With HISS, we obtain for TiRuIr6 (space group P4/mmm, tetragonal) an average DOS within approximately ±0.2 eV of the Fermi level of 0.547 states/eV per atom.
With BEEF-vdW, we obtain for W2Ge (space group P-3m1, trigonal) an average DOS within approximately ±0.2 eV of the Fermi level of 0.561 states/eV per atom, an average Fermi velocity of 5.627 10⁵ m/s, a direction-averaged ωp of 6.078 eV, an ωp (basal plane) of 5.115 eV, a bare c-axis plasma frequency ωp,c of 7.647 eV and a direction-averaged ρλ of 9.571 10⁻¹⁶ Ω m².
With HSE06, we obtain for MnAu2Ga (space group Fm-3m, cubic) (uniaxial strain ε = -1.2% along [110]) an average DOS within approximately ±0.2 eV of the Fermi level of 0.274 states/eV per atom, a spin polarisation near the Fermi level of -16.28 % and a largest on-site spin moment of 4.493 Bohr magnetons.
With HSE06, we obtain for Zr3Cd (space group Pm-3m, cubic) (remark: doubtful: the k-mesh, or the interpolation on it, may be too coarse) an average DOS within approximately ±0.2 eV of the Fermi level of 0.880 states/eV per atom and an average Fermi velocity of 2.823 10⁵ m/s.
With PBEsol, we obtain for TaMo2 (space group Fd-3m, cubic) an average DOS within approximately ±0.2 eV of the Fermi level of 1.061 states/eV per atom, a GH of 56.02 GPa, a Young's modulus (Voigt–Reuss–Hill average) of 156.4 GPa, a single-crystal elastic constant C11 of 305.1 GPa, a single-crystal elastic constant C12 of 223.4 GPa and a single-crystal elastic constant C44 of 69.19 GPa.
Calculations on Ge4AsP3 (space group I4mm, tetragonal) (at p = 3 GPa) with PBEsol yield an average DOS within approximately ±0.2 eV of the Fermi level of 0.211 states/eV per atom.
With r2SCAN, we obtain for Hf2As2Se (space group P-3m1, trigonal) an average DOS within approximately ±0.2 eV of the Fermi level of 0.018 states/eV per atom.
With PBEsol, we obtain for AuGe2SiP4 (space group Fmm2, orthorhombic) (remark: doubtful: the cell's symmetry or starting geometry may have kept it from a lower structure) an average DOS within approximately ±0.2 eV of the Fermi level of 0.321 states/eV per atom.
Calculations on YGa2 (space group Cmcm, orthorhombic) (in the unit cell of ScGa2) with LDA yield an average DOS within approximately ±0.2 eV of the Fermi level of 0.477 states/eV per atom.
Calculations on LaAs2 (space group P21/m, monoclinic) with PBEsol (remark: doubtful) yield an average DOS within approximately ±0.2 eV of the Fermi level of 0.433 states/eV per atom.
With PBEsol, we obtain for TiBiS2 (space group P-6m2, hexagonal) an average DOS within approximately ±0.2 eV of the Fermi level of 0.688 states/eV per atom, an average Fermi velocity of 4.003 10⁵ m/s, a spin polarisation near the Fermi level of -2.04 % and a largest on-site spin moment of 0.143 Bohr magnetons.
With PBEsol, we obtain for MgNiTh2N4 (space group Pmm2, orthorhombic) (under +1.5% shear between [001] and [100]) an average DOS within approximately ±0.2 eV of the Fermi level of 0.252 states/eV per atom, an energy difference ΔE with respect to the unstrained lattice of 0.370 meV atom⁻¹ and a stress in shear of 0.546 GPa.
With revTPSS, we obtain for MoGe (space group Cmcm, orthorhombic) (in the unit cell of MoSi) an average DOS within approximately ±0.2 eV of the Fermi level of 0.573 states/eV per atom and an average Fermi velocity of 3.431 10⁵ m/s.
With vdW-DF-C09, we obtain for BaGa4Si3 (space group P4/mmm) (on the lattice of BaGa4Al3) an average DOS within approximately ±0.2 eV of the Fermi level of 0.350 states/eV per atom.
With LDA, we obtain for NbVInC (space group P-3m1) an average DOS within approximately ±0.2 eV of the Fermi level of 0.656 states/eV per atom.
Calculations on LuZn2In (space group Fm-3m, cubic) with HSE06 yield an average DOS within approximately ±0.2 eV of the Fermi level of 0.130 states/eV per atom, a GH of 18.37 GPa, a Young's modulus (Voigt–Reuss–Hill average) of 50.17 GPa, a single-crystal elastic constant C11 of 81.95 GPa, a single-crystal elastic constant C12 of 52.20 GPa and a single-crystal elastic constant C44 of 21.16 GPa.